Simulation summary

| formula | space group | functional | mean surface energy of the equilibrium shape [J/m²] | share of the equilibrium shape on its main form of face [%] | flatness of the equilibrium shape | elongation of the equilibrium shape | sphericity of the equilibrium shape | formation energy of a 5 nm particle [eV per atom] |
|---|---|---|---|---|---|---|---|---|
| CsRbGa₂O₇B₂ | C222₁, #20 | r²SCAN | 0.32 | 72 | 4.93 | 1.1 | 0.60 | -2.216 |